FeNi2Al3 [No. 164]; PBE (remark: doubtful: it includes the strain energy of another functional's geometry); energy of mixing from FeAl and NiAl in the Pm-3m structure: 10.13 meV/atom